Relaxed structures from a DFT study of C2H5 adsorbed on Ir(111) precovered with 3.1 acac per nm²

They can include metastable forms and reference structures, such as a clean host or a free molecule. Learned potentials proposed many of the starting structures, and made any amorphous part.

A slab (C27H40Ir150O10), relaxed in rev-vdW-DF2 with the first 100 atoms held:
227
Lattice="13.643 0 0 -6.8215 11.8152 0 0 0 30" pbc="T T F"
Ir 1.364 0.788 6
Ir 4.093 0.788 6
Ir 6.821 0.788 6
Ir 9.55 0.788 6
Ir 12.279 0.788 6
Ir 0 3.151 6
Ir 2.729 3.151 6
Ir 5.457 3.151 6
Ir 8.186 3.151 6
Ir 10.914 3.151 6
Ir -1.364 5.514 6
Ir 1.364 5.514 6
Ir 4.093 5.514 6
Ir 6.822 5.514 6
Ir 9.55 5.514 6
Ir -2.729 7.877 6
Ir 0 7.877 6
Ir 2.729 7.877 6
Ir 5.457 7.877 6
Ir 8.186 7.877 6
Ir -4.093 10.24 6
Ir -1.364 10.24 6
Ir 1.364 10.24 6
Ir 4.093 10.24 6
Ir 6.822 10.24 6
Ir 0 0 8.228
Ir 2.729 0 8.228
Ir 5.457 0 8.228
Ir 8.186 0 8.228
Ir 10.914 0 8.228
Ir -1.364 2.363 8.228
Ir 1.364 2.363 8.228
Ir 4.093 2.363 8.228
Ir 6.822 2.363 8.228
Ir 9.55 2.363 8.228
Ir -2.729 4.726 8.228
Ir 0 4.726 8.228
Ir 2.729 4.726 8.228
Ir 5.457 4.726 8.228
Ir 8.186 4.726 8.228
Ir -4.093 7.089 8.228
Ir -1.364 7.089 8.228
Ir 1.364 7.089 8.228
Ir 4.093 7.089 8.228
Ir 6.821 7.089 8.228
Ir -5.457 9.452 8.228
Ir -2.729 9.452 8.228
Ir 0 9.452 8.228
Ir 2.729 9.452 8.228
Ir 5.457 9.452 8.228
Ir 0 1.575 10.456
Ir 2.729 1.575 10.456
Ir 5.457 1.575 10.456
Ir 8.186 1.575 10.456
Ir 10.914 1.575 10.456
Ir -1.364 3.938 10.456
Ir 1.364 3.938 10.456
Ir 4.093 3.938 10.456
Ir 6.822 3.938 10.456
Ir 9.55 3.938 10.456
Ir -2.729 6.301 10.456
Ir 0 6.301 10.456
Ir 2.729 6.301 10.456
Ir 5.457 6.301 10.456
Ir 8.186 6.301 10.456
Ir -4.093 8.665 10.456
Ir -1.364 8.665 10.456
Ir 1.364 8.665 10.456
Ir 4.093 8.665 10.456
Ir 6.821 8.665 10.456
Ir -5.457 11.027 10.456
Ir -2.729 11.027 10.456
Ir 0 11.027 10.456
Ir 2.729 11.027 10.456
Ir 5.457 11.027 10.456
Ir 1.364 0.788 12.684
Ir 4.093 0.788 12.684
Ir 6.821 0.788 12.684
Ir 9.55 0.788 12.684
Ir 12.279 0.788 12.684
Ir 0 3.151 12.684
Ir 2.729 3.151 12.684
Ir 5.457 3.151 12.684
Ir 8.186 3.151 12.684
Ir 10.914 3.151 12.684
Ir -1.364 5.514 12.684
Ir 1.364 5.514 12.684
Ir 4.093 5.514 12.684
Ir 6.822 5.514 12.684
Ir 9.55 5.514 12.684
Ir -2.729 7.877 12.684
Ir 0 7.877 12.684
Ir 2.729 7.877 12.684
Ir 5.457 7.877 12.684
Ir 8.186 7.877 12.684
Ir -4.093 10.24 12.684
Ir -1.364 10.24 12.684
Ir 1.364 10.24 12.684
Ir 4.093 10.24 12.684
Ir 6.822 10.24 12.684
Ir 0.018 0.003 14.934
Ir 5.453 0.02 14.925
Ir 8.182 0 14.888
Ir -1.352 2.371 14.91
Ir 1.358 2.375 14.919
Ir 4.09 2.367 14.889
Ir 6.818 2.359 14.887
Ir 9.539 2.355 14.882
Ir -2.721 4.722 14.891
Ir -0.003 4.724 14.907
Ir 2.726 4.721 14.9
Ir 5.445 4.736 14.925
Ir 8.19 4.739 14.899
Ir -1.377 7.109 14.897
Ir 1.36 7.123 14.923
Ir 4.095 7.095 14.901
Ir 9.535 7.096 14.924
Ir 5.46 9.438 14.903
Ir 8.176 9.445 14.927
Ir -2.741 9.477 14.946
Ir -0.02 9.452 14.93
Ir 2.718 9.466 14.933
Ir -4.092 11.814 14.911
Ir 4.088 11.806 14.887
Ir 6.827 7.081 14.951
Ir 10.924 1.58 17.034
Ir 6.873 3.916 17.038
Ir -2.734 6.269 17.049
Ir 2.712 6.276 17.045
Ir 0.001 1.57 17.124
Ir 2.732 1.581 17.086
Ir 5.528 1.616 17.074
Ir 9.563 3.908 17.052
Ir 1.389 3.958 17.093
Ir -0.01 6.325 17.057
Ir 5.439 6.267 17.139
Ir -1.402 8.641 17.126
Ir 4.082 8.646 17.109
Ir 6.831 8.636 17.101
Ir -5.458 11.02 17.117
Ir 0.011 11.034 17.078
Ir 5.463 11.035 17.061
Ir -2.709 11.068 17.114
Ir 2.797 11.059 17.086
Ir 8.219 1.543 17.205
Ir -1.374 3.949 17.188
Ir 4.093 3.905 17.211
Ir 8.21 6.233 17.22
Ir -4.091 8.658 17.18
Ir 1.349 8.656 17.151
O 5.454 2.158 19.048
C 8.345 0.502 19.128
C 3.11 1.805 19.122
C 4.252 2.865 19.131
C 0.35 11.295 19.122
O 2.705 11.588 19.069
C 4.204 8.623 19.224
O 6.588 8.835 19.207
O -5.353 10.895 19.221
O -2.705 11.408 19.242
O -0.179 1.599 19.274
C -1.173 3.79 19.326
O 1.206 4.199 19.258
C 8.039 5.896 19.321
O 5.14 6.418 19.274
O -1.647 8.629 19.252
C -4.071 8.823 19.279
O 1.197 9.012 19.269
C 5.446 9.41 19.416
C 0.035 4.628 19.524
H 7.245 5.144 19.471
H -0.518 11.744 19.624
H 2.227 2.189 19.656
H 9.54 4.395 19.725
H 7.632 6.832 19.741
H 9.046 7.92 19.655
H 3.354 9.139 19.678
C 3.662 0.615 19.811
C -0.918 2.436 19.846
H -2.032 4.245 19.832
H -3.475 6.043 19.849
C 4.414 7.29 19.802
C 0.752 10.047 19.821
C -2.705 8.683 19.911
C -4.905 9.938 19.883
H 0.65 6.635 20.027
H 9.189 2.21 20.13
C 9.281 5.417 20.056
H 4.408 11.141 20.134
H 6.199 11.305 20.119
H -1.1 6.312 20.224
C 8.35 1.512 20.263
H 7.411 2.083 20.27
C 4.246 3.811 20.309
H 3.343 4.433 20.28
H 5.136 4.447 20.276
C -0.096 5.888 20.332
C 5.362 10.623 20.296
H 11.145 1.65 21.03
H 2.756 6.801 21.04
H 8.472 0.999 21.239
C 12.152 2.072 21.187
H 9.116 5.387 21.154
C 3.829 7.03 21.164
C 3.783 0.645 21.311
H 4.253 3.255 21.265
C -5.268 9.919 21.346
C 0.722 10.028 21.326
H 0.066 5.627 21.399
C -2.53 8.448 21.396
H 5.389 10.274 21.352
H 4.617 1.317 21.57
H -1.61 7.876 21.563
H 7.819 8.992 21.558
H -5.896 10.784 21.583
H 12.768 1.306 21.675
H 4.317 6.183 21.656
H 0.736 8.999 21.708
H -0.145 10.579 21.715
H 1.627 10.551 21.685
H -2.81 11.466 21.71
H 2.872 1.047 21.777
H -1.595 2.955 21.834
H -3.385 7.916 21.832
H 3.896 7.934 21.789
H -2.412 9.407 21.923
H -4.389 9.931 21.998

A slab (C27H40Ir150O10), relaxed in rev-vdW-DF2 with the first 100 atoms held:
227
Lattice="13.643 0 0 -6.8215 11.8152 0 0 0 30" pbc="T T F"
Ir 1.364 0.788 6
Ir 4.093 0.788 6
Ir 6.821 0.788 6
Ir 9.55 0.788 6
Ir 12.279 0.788 6
Ir 0 3.151 6
Ir 2.729 3.151 6
Ir 5.457 3.151 6
Ir 8.186 3.151 6
Ir 10.914 3.151 6
Ir -1.364 5.514 6
Ir 1.364 5.514 6
Ir 4.093 5.514 6
Ir 6.822 5.514 6
Ir 9.55 5.514 6
Ir -2.729 7.877 6
Ir 0 7.877 6
Ir 2.729 7.877 6
Ir 5.457 7.877 6
Ir 8.186 7.877 6
Ir -4.093 10.24 6
Ir -1.364 10.24 6
Ir 1.364 10.24 6
Ir 4.093 10.24 6
Ir 6.822 10.24 6
Ir 0 0 8.228
Ir 2.729 0 8.228
Ir 5.457 0 8.228
Ir 8.186 0 8.228
Ir 10.914 0 8.228
Ir -1.364 2.363 8.228
Ir 1.364 2.363 8.228
Ir 4.093 2.363 8.228
Ir 6.822 2.363 8.228
Ir 9.55 2.363 8.228
Ir -2.729 4.726 8.228
Ir 0 4.726 8.228
Ir 2.729 4.726 8.228
Ir 5.457 4.726 8.228
Ir 8.186 4.726 8.228
Ir -4.093 7.089 8.228
Ir -1.364 7.089 8.228
Ir 1.364 7.089 8.228
Ir 4.093 7.089 8.228
Ir 6.821 7.089 8.228
Ir -5.457 9.452 8.228
Ir -2.729 9.452 8.228
Ir 0 9.452 8.228
Ir 2.729 9.452 8.228
Ir 5.457 9.452 8.228
Ir 0 1.575 10.456
Ir 2.729 1.575 10.456
Ir 5.457 1.575 10.456
Ir 8.186 1.575 10.456
Ir 10.914 1.575 10.456
Ir -1.364 3.938 10.456
Ir 1.364 3.938 10.456
Ir 4.093 3.938 10.456
Ir 6.822 3.938 10.456
Ir 9.55 3.938 10.456
Ir -2.729 6.301 10.456
Ir 0 6.301 10.456
Ir 2.729 6.301 10.456
Ir 5.457 6.301 10.456
Ir 8.186 6.301 10.456
Ir -4.093 8.665 10.456
Ir -1.364 8.665 10.456
Ir 1.364 8.665 10.456
Ir 4.093 8.665 10.456
Ir 6.821 8.665 10.456
Ir -5.457 11.027 10.456
Ir -2.729 11.027 10.456
Ir 0 11.027 10.456
Ir 2.729 11.027 10.456
Ir 5.457 11.027 10.456
Ir 1.364 0.788 12.684
Ir 4.093 0.788 12.684
Ir 6.821 0.788 12.684
Ir 9.55 0.788 12.684
Ir 12.279 0.788 12.684
Ir 0 3.151 12.684
Ir 2.729 3.151 12.684
Ir 5.457 3.151 12.684
Ir 8.186 3.151 12.684
Ir 10.914 3.151 12.684
Ir -1.364 5.514 12.684
Ir 1.364 5.514 12.684
Ir 4.093 5.514 12.684
Ir 6.822 5.514 12.684
Ir 9.55 5.514 12.684
Ir -2.729 7.877 12.684
Ir 0 7.877 12.684
Ir 2.729 7.877 12.684
Ir 5.457 7.877 12.684
Ir 8.186 7.877 12.684
Ir -4.093 10.24 12.684
Ir -1.364 10.24 12.684
Ir 1.364 10.24 12.684
Ir 4.093 10.24 12.684
Ir 6.822 10.24 12.684
Ir 0.001 -0.001 14.93
Ir 8.184 0.014 14.885
Ir 1.369 2.348 14.934
Ir -1.35 2.361 14.912
Ir 4.101 2.351 14.929
Ir 6.828 2.371 14.883
Ir 9.551 2.367 14.875
Ir -2.71 4.724 14.899
Ir 0.013 4.722 14.941
Ir 5.465 4.738 14.927
Ir 8.19 4.742 14.893
Ir -1.351 7.096 14.915
Ir 1.365 7.092 14.902
Ir 6.819 7.085 14.944
Ir 9.538 7.096 14.93
Ir -0.006 9.448 14.903
Ir 2.724 9.445 14.917
Ir 5.449 9.445 14.909
Ir 8.181 9.443 14.921
Ir -2.734 9.453 14.932
Ir -4.1 11.804 14.886
Ir -1.374 11.808 14.893
Ir 4.093 11.807 14.869
Ir 2.743 4.719 14.96
Ir 4.08 7.085 14.951
Ir 5.476 1.504 17.047
Ir 9.565 3.929 17.033
Ir 0.002 11.018 17.034
Ir 10.872 1.546 17.057
Ir 2.748 1.56 17.066
Ir 1.352 3.915 17.106
Ir 4.138 3.917 17.123
Ir 6.856 3.926 17.099
Ir -1.383 3.956 17.122
Ir -2.716 6.282 17.05
Ir 2.707 6.277 17.103
Ir 5.466 6.309 17.122
Ir -4.083 8.643 17.109
Ir -1.381 8.663 17.114
Ir 1.342 8.714 17.14
Ir 4.081 8.693 17.144
Ir 6.822 8.669 17.097
Ir -5.478 10.998 17.135
Ir 2.722 11.054 17.067
Ir 5.42 11.057 17.071
Ir -0.045 1.561 17.18
Ir 8.212 1.593 17.177
Ir 0.02 6.322 17.204
Ir 8.222 6.255 17.21
Ir -2.752 11.058 17.194
O 6.104 1.148 18.972
O 2.991 1.23 19.04
C 7.272 1.881 19.084
C 6.885 3.376 19.118
O 2.238 6.28 19.073
C 0.921 6.717 19.14
O 1.571 3.62 19.174
O -1.594 3.719 19.226
O 4.468 3.724 19.224
O 5.169 6.361 19.234
C 0.993 8.283 19.175
O -4.095 8.705 19.195
O -1.326 8.821 19.235
O 6.637 8.956 19.229
C -4.903 10.936 19.171
C -3.537 11.697 19.151
C -0.06 1.847 19.297
C 8.214 6.249 19.332
C 4.265 8.588 19.262
H 7.315 5.706 19.64
H 8.042 7.287 19.616
C 5.487 9.352 19.599
H 7.662 3.912 19.678
H -3.283 6.264 19.726
H -0.093 0.892 19.835
C 1.115 2.641 19.805
C -1.218 2.656 19.782
C 5.566 3.565 19.798
H 9.646 4.647 19.776
C 4.478 7.225 19.819
H 1.858 8.544 19.797
C -0.199 8.833 19.796
H 3.423 9.083 19.757
C -4.659 9.644 19.808
H -5.589 11.527 19.791
H 8.449 0.341 20.031
C 9.452 5.707 20.023
C 8.145 1.382 20.223
H 5.066 0.202 20.327
H 9.046 2.003 20.302
H 0.186 5.023 20.267
C 0.199 6.111 20.337
H -0.842 6.462 20.393
C -2.688 11.452 20.388
H -2.458 10.388 20.487
H 4.477 11.029 20.462
C 5.362 10.408 20.661
H 6.259 11.033 20.72
H 11.116 1.373 20.858
C 11.732 2.266 21.055
H 9.358 5.79 21.127
H 7.597 1.424 21.185
C 1.597 2.469 21.218
C 4.085 6.929 21.241
C -0.119 9.362 21.202
H 0.142 10.434 21.153
H 2.661 2.729 21.264
C 5.539 3.507 21.301
H 3.637 5.928 21.286
H 0.729 6.393 21.269
C -4.894 9.407 21.279
H -3.253 11.785 21.281
H 11.077 3.078 21.398
H 7.918 8.693 21.389
H 1.446 1.442 21.577
H 5.658 2.454 21.608
H 3.371 7.667 21.629
H 5.213 9.919 21.644
H 4.586 3.883 21.692
H 6.379 4.075 21.727
H -4 8.943 21.721
H -1.082 9.27 21.718
H 12.452 1.996 21.842
H 0.667 8.848 21.771
H -5.139 10.332 21.815
H 1.037 3.157 21.878
H 4.991 6.94 21.874

A slab (C27H40Ir150O10), relaxed in rev-vdW-DF2 with the first 100 atoms held:
227
Lattice="13.643 0 0 -6.8215 11.8152 0 0 0 30" pbc="T T F"
Ir 1.364 0.788 6
Ir 4.093 0.788 6
Ir 6.821 0.788 6
Ir 9.55 0.788 6
Ir 12.279 0.788 6
Ir 0 3.151 6
Ir 2.729 3.151 6
Ir 5.457 3.151 6
Ir 8.186 3.151 6
Ir 10.914 3.151 6
Ir -1.364 5.514 6
Ir 1.364 5.514 6
Ir 4.093 5.514 6
Ir 6.822 5.514 6
Ir 9.55 5.514 6
Ir -2.729 7.877 6
Ir 0 7.877 6
Ir 2.729 7.877 6
Ir 5.457 7.877 6
Ir 8.186 7.877 6
Ir -4.093 10.24 6
Ir -1.364 10.24 6
Ir 1.364 10.24 6
Ir 4.093 10.24 6
Ir 6.822 10.24 6
Ir 0 0 8.228
Ir 2.729 0 8.228
Ir 5.457 0 8.228
Ir 8.186 0 8.228
Ir 10.914 0 8.228
Ir -1.364 2.363 8.228
Ir 1.364 2.363 8.228
Ir 4.093 2.363 8.228
Ir 6.822 2.363 8.228
Ir 9.55 2.363 8.228
Ir -2.729 4.726 8.228
Ir 0 4.726 8.228
Ir 2.729 4.726 8.228
Ir 5.457 4.726 8.228
Ir 8.186 4.726 8.228
Ir -4.093 7.089 8.228
Ir -1.364 7.089 8.228
Ir 1.364 7.089 8.228
Ir 4.093 7.089 8.228
Ir 6.821 7.089 8.228
Ir -5.457 9.452 8.228
Ir -2.729 9.452 8.228
Ir 0 9.452 8.228
Ir 2.729 9.452 8.228
Ir 5.457 9.452 8.228
Ir 0 1.575 10.456
Ir 2.729 1.575 10.456
Ir 5.457 1.575 10.456
Ir 8.186 1.575 10.456
Ir 10.914 1.575 10.456
Ir -1.364 3.938 10.456
Ir 1.364 3.938 10.456
Ir 4.093 3.938 10.456
Ir 6.822 3.938 10.456
Ir 9.55 3.938 10.456
Ir -2.729 6.301 10.456
Ir 0 6.301 10.456
Ir 2.729 6.301 10.456
Ir 5.457 6.301 10.456
Ir 8.186 6.301 10.456
Ir -4.093 8.665 10.456
Ir -1.364 8.665 10.456
Ir 1.364 8.665 10.456
Ir 4.093 8.665 10.456
Ir 6.821 8.665 10.456
Ir -5.457 11.027 10.456
Ir -2.729 11.027 10.456
Ir 0 11.027 10.456
Ir 2.729 11.027 10.456
Ir 5.457 11.027 10.456
Ir 1.364 0.788 12.684
Ir 4.093 0.788 12.684
Ir 6.821 0.788 12.684
Ir 9.55 0.788 12.684
Ir 12.279 0.788 12.684
Ir 0 3.151 12.684
Ir 2.729 3.151 12.684
Ir 5.457 3.151 12.684
Ir 8.186 3.151 12.684
Ir 10.914 3.151 12.684
Ir -1.364 5.514 12.684
Ir 1.364 5.514 12.684
Ir 4.093 5.514 12.684
Ir 6.822 5.514 12.684
Ir 9.55 5.514 12.684
Ir -2.729 7.877 12.684
Ir 0 7.877 12.684
Ir 2.729 7.877 12.684
Ir 5.457 7.877 12.684
Ir 8.186 7.877 12.684
Ir -4.093 10.24 12.684
Ir -1.364 10.24 12.684
Ir 1.364 10.24 12.684
Ir 4.093 10.24 12.684
Ir 6.822 10.24 12.684
Ir 0.008 0 14.908
Ir 8.185 0.008 14.902
Ir 10.926 0.025 14.94
Ir 4.064 2.349 14.934
Ir -1.35 2.357 14.924
Ir 6.807 2.359 14.896
Ir 9.538 2.368 14.935
Ir -2.716 4.724 14.889
Ir 0.019 4.722 14.902
Ir 2.74 4.706 14.943
Ir 5.45 4.724 14.944
Ir 8.178 4.707 14.886
Ir -4.075 7.072 14.875
Ir -1.357 7.073 14.88
Ir 1.369 7.102 14.892
Ir 4.093 7.093 14.917
Ir 6.805 7.09 14.9
Ir -2.72 9.442 14.886
Ir 0.007 9.449 14.901
Ir 2.732 9.449 14.94
Ir 8.171 9.434 14.899
Ir 5.456 9.463 14.949
Ir -4.067 11.793 14.931
Ir -1.351 11.792 14.923
Ir 1.363 2.359 14.956
Ir 0.015 6.315 17.038
Ir 8.201 6.319 17.013
Ir -4.092 8.618 17.032
Ir 2.708 1.536 17.122
Ir -0.036 1.612 17.099
Ir 5.43 1.56 17.072
Ir 10.869 1.602 17.123
Ir 4.085 3.939 17.136
Ir -1.349 3.966 17.084
Ir 6.85 3.994 17.086
Ir 9.508 3.983 17.057
Ir 2.696 6.341 17.06
Ir -1.384 8.612 17.096
Ir 6.826 8.666 17.121
Ir -5.425 10.973 17.084
Ir -2.704 10.973 17.117
Ir 0.058 11.069 17.07
Ir 2.751 11.069 17.068
Ir 8.116 1.618 17.218
Ir 1.366 3.99 17.215
Ir -2.721 6.285 17.213
Ir 5.431 6.332 17.152
Ir 4.069 8.71 17.154
Ir 5.51 11.076 17.238
Ir 1.323 8.692 17.255
O 9.55 4.574 19.022
O 0.358 10.783 19.045
O -0.235 1.255 19.075
C 5.745 1.699 19.122
C 7.195 2.27 19.148
O 7.085 3.647 19.058
C -1.752 4.178 19.12
C -2.883 5.234 19.127
C -0.986 8.808 19.135
C -5.734 11.136 19.133
O 2.631 1.201 19.237
O 10.887 1.962 19.214
O 4.308 3.647 19.238
C 0.451 9.411 19.157
C 6.457 11.685 19.15
C 1.396 3.946 19.336
C 5.445 6.503 19.267
O 7.131 8.231 19.273
O 4.052 8.478 19.286
O -2.575 10.635 19.26
H 5.716 0.721 19.625
H 0.544 3.326 19.64
H 2.293 3.388 19.612
H -0.947 7.838 19.641
H -5.672 10.166 19.646
H -0.898 4.587 19.667
H 5.347 5.518 19.74
H 2.315 5.862 19.75
C 6.74 7.11 19.701
C 1.969 0.306 19.811
C 4.885 2.689 19.806
C 11.438 2.927 19.786
H 0.555 5.927 19.775
C -1.95 9.696 19.816
C 4.469 7.454 19.87
C 1.418 5.288 20.042
H -3.434 7.086 20.12
H 4.55 11.564 20.179
H 8.225 0.755 20.299
C 8.024 1.834 20.342
H 8.004 5.536 20.308
C -2.856 6.175 20.322
H 2.257 9.495 20.314
C 5.588 11.229 20.312
H 8.961 2.394 20.353
C 1.258 9.05 20.387
H 5.603 10.134 20.38
H 1.351 7.961 20.493
H -1.823 6.45 20.57
C 7.511 6.415 20.773
H 1.428 5.167 21.146
H 10.349 5.67 21.203
H 8.268 7.08 21.203
C 2.008 0.312 21.315
H 7.478 2.056 21.279
C 4.793 2.687 21.308
C 11.601 2.828 21.276
C 4.137 7.282 21.329
H 0.756 9.456 21.287
C -2.167 9.558 21.302
H 5.974 11.65 21.261
H -0.963 2.845 21.503
H -3.24 9.602 21.539
H 3.816 3.072 21.632
H 6.84 6.031 21.556
H 3.917 6.228 21.553
H 3.297 7.917 21.627
H 3.015 0.549 21.68
H 1.325 1.108 21.659
H 4.979 1.69 21.728
H 11.156 1.904 21.662
H 5.577 3.364 21.689
H -1.735 8.632 21.698
H -5.157 11.174 21.735
H 11.151 3.704 21.77
H -1.679 10.414 21.8
H 5.019 7.568 21.928

A slab (C27H40Ir150O10), relaxed in rev-vdW-DF2 with the first 100 atoms held:
227
Lattice="13.643 0 0 -6.8215 11.8152 0 0 0 30" pbc="T T F"
Ir 1.364 0.788 6
Ir 4.093 0.788 6
Ir 6.821 0.788 6
Ir 9.55 0.788 6
Ir 12.279 0.788 6
Ir 0 3.151 6
Ir 2.729 3.151 6
Ir 5.457 3.151 6
Ir 8.186 3.151 6
Ir 10.914 3.151 6
Ir -1.364 5.514 6
Ir 1.364 5.514 6
Ir 4.093 5.514 6
Ir 6.822 5.514 6
Ir 9.55 5.514 6
Ir -2.729 7.877 6
Ir 0 7.877 6
Ir 2.729 7.877 6
Ir 5.457 7.877 6
Ir 8.186 7.877 6
Ir -4.093 10.24 6
Ir -1.364 10.24 6
Ir 1.364 10.24 6
Ir 4.093 10.24 6
Ir 6.822 10.24 6
Ir 0 0 8.228
Ir 2.729 0 8.228
Ir 5.457 0 8.228
Ir 8.186 0 8.228
Ir 10.914 0 8.228
Ir -1.364 2.363 8.228
Ir 1.364 2.363 8.228
Ir 4.093 2.363 8.228
Ir 6.822 2.363 8.228
Ir 9.55 2.363 8.228
Ir -2.729 4.726 8.228
Ir 0 4.726 8.228
Ir 2.729 4.726 8.228
Ir 5.457 4.726 8.228
Ir 8.186 4.726 8.228
Ir -4.093 7.089 8.228
Ir -1.364 7.089 8.228
Ir 1.364 7.089 8.228
Ir 4.093 7.089 8.228
Ir 6.821 7.089 8.228
Ir -5.457 9.452 8.228
Ir -2.729 9.452 8.228
Ir 0 9.452 8.228
Ir 2.729 9.452 8.228
Ir 5.457 9.452 8.228
Ir 0 1.575 10.456
Ir 2.729 1.575 10.456
Ir 5.457 1.575 10.456
Ir 8.186 1.575 10.456
Ir 10.914 1.575 10.456
Ir -1.364 3.938 10.456
Ir 1.364 3.938 10.456
Ir 4.093 3.938 10.456
Ir 6.822 3.938 10.456
Ir 9.55 3.938 10.456
Ir -2.729 6.301 10.456
Ir 0 6.301 10.456
Ir 2.729 6.301 10.456
Ir 5.457 6.301 10.456
Ir 8.186 6.301 10.456
Ir -4.093 8.665 10.456
Ir -1.364 8.665 10.456
Ir 1.364 8.665 10.456
Ir 4.093 8.665 10.456
Ir 6.821 8.665 10.456
Ir -5.457 11.027 10.456
Ir -2.729 11.027 10.456
Ir 0 11.027 10.456
Ir 2.729 11.027 10.456
Ir 5.457 11.027 10.456
Ir 1.364 0.788 12.684
Ir 4.093 0.788 12.684
Ir 6.821 0.788 12.684
Ir 9.55 0.788 12.684
Ir 12.279 0.788 12.684
Ir 0 3.151 12.684
Ir 2.729 3.151 12.684
Ir 5.457 3.151 12.684
Ir 8.186 3.151 12.684
Ir 10.914 3.151 12.684
Ir -1.364 5.514 12.684
Ir 1.364 5.514 12.684
Ir 4.093 5.514 12.684
Ir 6.822 5.514 12.684
Ir 9.55 5.514 12.684
Ir -2.729 7.877 12.684
Ir 0 7.877 12.684
Ir 2.729 7.877 12.684
Ir 5.457 7.877 12.684
Ir 8.186 7.877 12.684
Ir -4.093 10.24 12.684
Ir -1.364 10.24 12.684
Ir 1.364 10.24 12.684
Ir 4.093 10.24 12.684
Ir 6.822 10.24 12.684
Ir -0.003 0.01 14.9
Ir 2.735 0.007 14.916
Ir 1.362 2.349 14.929
Ir 4.091 2.355 14.889
Ir 6.818 2.352 14.881
Ir 9.574 2.35 14.878
Ir 12.279 2.358 14.945
Ir -2.718 4.724 14.914
Ir -0.012 4.724 14.927
Ir 2.729 4.731 14.912
Ir 5.447 4.715 14.937
Ir 8.16 4.7 14.917
Ir -1.358 7.093 14.933
Ir 1.359 7.078 14.904
Ir 4.095 7.102 14.923
Ir 6.807 7.097 14.912
Ir 9.552 7.075 14.871
Ir -0.001 9.446 14.91
Ir -2.717 9.451 14.898
Ir 2.748 9.455 14.925
Ir 5.473 9.457 14.938
Ir 8.175 9.452 14.886
Ir -1.373 11.795 14.916
Ir 1.368 11.795 14.906
Ir 4.109 11.813 14.907
Ir 8.201 1.598 17.02
Ir 1.355 3.943 17.047
Ir 8.2 6.264 17.025
Ir 1.357 8.645 17.05
Ir -4.095 8.662 17.008
Ir 0.021 1.601 17.144
Ir 5.473 1.569 17.072
Ir 4.047 3.95 17.07
Ir 6.837 3.92 17.14
Ir 9.532 3.906 17.058
Ir -2.754 6.335 17.091
Ir -0.006 6.321 17.125
Ir 5.478 6.309 17.098
Ir 4.124 8.676 17.087
Ir -5.456 11.04 17.058
Ir -2.771 11.03 17.112
Ir 0.006 11.038 17.104
Ir 2.693 11.025 17.067
Ir 10.864 1.543 17.24
Ir 2.771 1.601 17.234
Ir -1.405 3.951 17.186
Ir 2.73 6.309 17.166
Ir -1.359 8.704 17.206
Ir 6.885 8.659 17.206
Ir 5.505 11.042 17.153
O 2.817 11.412 19.024
C 10.655 0.519 19.147
C 5.135 1.716 19.125
O 3.68 3.628 19.062
C 3.676 2.245 19.157
O 5.425 6.076 19.192
O -2.92 6.253 19.228
C 7.549 8.154 19.176
H 8.606 8.473 19.221
O 3.922 8.65 19.184
O -3.092 10.665 19.249
O 0.045 10.981 19.204
C 5.186 11.514 19.198
O -0.039 1.472 19.266
O 6.701 3.577 19.274
O -0.013 6.093 19.3
C 3.045 6.402 19.285
H 7.577 7.046 19.255
C -1.353 9.001 19.326
C -1.586 4.261 19.35
H 5.149 0.732 19.611
C 2.994 7.857 19.557
C -2.749 5.098 19.715
C -2.664 9.582 19.748
C 13.025 0.51 19.846
C 6.122 2.591 19.794
H -1.633 3.288 19.836
C -0.356 4.963 19.757
H 2.22 5.913 19.807
C 4.354 5.945 19.819
H 4.969 10.598 19.766
H -1.197 8.049 19.858
C -0.452 10.061 19.888
H 9.421 1.945 20.176
H 1.834 2.041 20.264
H 9.015 4.296 20.303
H 5.737 8.532 20.334
H 2.942 0.659 20.419
C 10.321 1.348 20.377
C 2.885 1.754 20.355
H 1.464 4.079 20.439
C 6.815 8.723 20.376
H 6.965 9.807 20.433
H 1.059 7.888 20.468
H 1.974 9.472 20.457
C 2.033 8.384 20.569
H 11.133 2.013 20.691
H -3.584 7.937 20.739
C 9.923 4.697 20.79
C 0.494 4.393 20.86
C -3.379 9.001 20.932
H -4.313 9.539 21.13
H 10.105 0.656 21.216
H 7.132 1.347 21.175
C 6.509 2.258 21.21
C 13.355 0.335 21.308
H 3.3 2.192 21.287
H 0.026 3.531 21.348
C 4.448 5.549 21.266
H 9.615 5.598 21.342
H 7.208 8.276 21.311
C -0.315 10.218 21.385
H -6.091 11.74 21.405
H 10.321 3.943 21.479
H 3.636 4.859 21.531
H 5.423 5.091 21.467
H 0.692 5.183 21.604
H 2.425 8.151 21.58
H 0.613 10.753 21.624
H 7.093 3.07 21.664
H -0.285 1.313 21.812
H 5.623 2.026 21.82
H -2.732 9.05 21.824
H -1.159 10.828 21.752
H 5.829 11.474 21.807
H 4.346 6.454 21.893
H -0.34 9.254 21.908
